First-principles data

SO4 (space group C2/c, monoclinic) by rVV10 → largest spin moment on one atom 0.406 μB
YPd5S (space group P4/mmm) by HSE06 hybrid DFT (remark: doubtful: it includes the strain energy of another functional's geometry) → formation energy -0.8 eV per atom
magnesium gallium telluride (MgGa2Te4) (space group I422, tetragonal) by AM05 → density of states within about 0.2 eV of the Fermi level 0.087 states/eV per atom
intermetallic Mo5Cr3 (space group P4/mmm, tetragonal) by r2SCAN meta-GGA → volume 14 Å³ per atom
zirconium tantalum vanadium germanide (Zr2TaVGe2) (space group Immm, orthorhombic) by DFT (PBEsol) → bulk modulus 161 GPa
intermetallic LiRuNiGa (space group F-43m, cubic) by DFT (PBEsol) → formation energy -0.1 eV per atom
tin ditelluride (space group P63mc, hexagonal) by rev-vdW-DF2 → volume 31 Å³ per atom
Mg4Ag2Au4InGa (space group P2/m, monoclinic) by HSE06 hybrid DFT → formation energy -0.4 eV per atom
alpha-yttrium dicarbide, uniaxial strain ∥ [110]: +2% by DFT (PBEsol) → density of states within about 0.2 eV of the Fermi level 0.249 states/eV per atom, mean Fermi velocity 9.422 10⁵ m/s, energy relative to the unstrained cell 2.769 meV/atom, uniaxial stress, positive in tension 4.090 GPa
intermetallic Mn2Ni4PtPd (space group Pmmm, orthorhombic) by MS-PBEl → density of states within about 0.2 eV of the Fermi level 0.538 states/eV per atom, spin polarisation near the Fermi level -9.16 %, largest spin moment on one atom 3.732 μB
C4Cl3CoO4Ge (space group R3, rhombohedral), P = 1 GPa by r2SCAN+rVV10 (remark: doubtful) → hole mass (harmonic mean over directions) 7.391 m_e
cubic potassium hexachlorostannate(IV) by DFT (PBEsol) → electron effective mass 0.44 electron masses
In7P6Sb (space group R3m, rhombohedral) by GFN1-xTB (tight binding) → volume 27 Å³ per atom
BaSbTe2F (space group C2/m, monoclinic) by HSE06+D3(BJ) → computed band gap 0.5 eV
C2H8FN4O4P (space group Cc, monoclinic) by HSE06+D3 → shortest distance from F to its first shell of neighbours 1.572 Å, longest distance from F to its first shell of neighbours 1.572 Å
La2Y4Li5Cd (space group I4/mmm) by DFT (PBEsol) → computed band gap 0.0 eV
Pb4H6Cl10Si4 (space group P-1, triclinic) by rVV10 → electron effective mass 0.72 electron masses
ZrMn2Zn3 (space group P4/mmm), -1% biaxial strain in the (001) plane by PET-OMat-S (machine-learned potential) → volume 15 Å³ per atom
Pb3Zn2Te5 (space group Cm) by PET-OMat-S (machine-learned potential) (remark: doubtful: it relaxed to a cell whose proportions differ from the given one's by over 8%) → lowest optical phonon at the zone centre (negative if imaginary) 23.16 cm⁻¹
CsMoSO6 (space group P312, trigonal) by r2SCAN meta-GGA → largest spin moment on one atom 0.793 μB
intermetallic Ni3Al5 (space group C2/m, monoclinic), biaxial ε_∥ = -3%, (001) plane by DFT (PBEsol) → volume 13 Å³ per atom
intermetallic Mg3Ag4Al (space group I4/mmm, tetragonal) by PET-MAD-S 1.6 (machine-learned potential) → formation energy -0.2 eV per atom
BaSe6 (space group C2/c) by DFT (PBEsol) → formation energy -0.5 eV per atom
indium aluminum antimonide (In7AlSb8) (space group Amm2, orthorhombic) by r2SCAN+D3(BJ)-ATM → computed smallest direct gap 0.278 eV